Simulation summary

r2SCAN meta-GGA predicts that a complex of one oxygen vacancy and 2 additional fluorine atoms near the boundary between an amorphous Al2O3 film and bixbyite-phase In2O3(001) (a-Al2O3 side of interface 1, d = 5.2 Å) (remark: one site in one model; a nearby site is lower; a lower state of another sort isn't counted; a lower structure may be missing; not checked against measurements) has a binding energy (positive if bound) relative to 2 separate atoms of interstitial F 5.2 Å into the amorphous Al2O3 (Fermi level at the VBM of bixbyite In2O3) of 3.61 eV, a binding energy (positive if bound) relative to 2 separate atoms of interstitial F 5.2 Å into the amorphous Al2O3 (Fermi level at mid-gap of bixbyite In2O3) of 3.61 eV and a binding energy (positive if bound) relative to 2 separate atoms of interstitial F 5.2 Å into the amorphous Al2O3 (Fermi level at the CBM of bixbyite In2O3) of 3.61 eV.